| formula | space group | case | theory | remark | substitution energy [eV] |
|---|---|---|---|---|---|
| K2SnZrSe4 | P2/m | Hf(Zr) center, 1 out of 4 | GGA-PBEsol | - | 0.15 |
| AgZn2AlTe4 | I-42m | In(Al) center, 1 out of 4 | GGA-PBEsol | - | 0.37 |
| Fe13Ge3 | Pm-3m | Li(Fe) center (site 2 of 4), 1 out of 26 | GGA-PBEsol | - | 0.96 |
| Mg3TaPd4 | P4/mmm | Hf(Ta) center, 1 out of 4 | SevenNet-0 (machine-learned potential) | - | -0.61 |
| Sc3Pd2Ge4 | C2/m | Al(Ge) center (9-fold site), 1 out of 12 | GGA-PBEsol | - | 0.38 |
| perovskite SrFeO3 | - | Nb(Sr) center, 1 out of 8 | r²SCAN | doubtful | 0.85 |
| Sr3Ni4Cu4 | I-42m | Co substituting for Cu, 1 in 12 | r²SCAN | - | 0.77 |
| AgCuIn2Se4 | I-42m | S(Se) center, 1 out of 16 | GGA-PBEsol | - | -0.16 |